Simulation summary

Task: estimate the DFT (PBE) result for ZrSiC<sub>2</sub> in R3m, No. 160 (+4.5% biaxial strain in the (0001) plane, other dimensions held).
Answer: mean nearest-neighbour distance 2.028 Å, shortest C–neighbor distance in the first coordination shell 1.923 Å and longest center-to-vertex distance in the C coordination polyhedron 2.273 Å